At the LDA level, Al2 P1 (P-3m1) shows a DOS near E_F (about ±0.2 eV) of 0.382 states/eV per atom. At the SCAN level, Zr2CrAu (Fm-3m) (on the lattice of Zr2MoAu) shows a DOS near E_F (about ±0.2 eV) of 0.916 states/eV per atom, an average electron speed at the Fermi level of 3.479 10⁵ m/s, a degree of spin polarisation around E_F of -21.41 % and a maximum atom-resolved spin moment of 3.200 μB.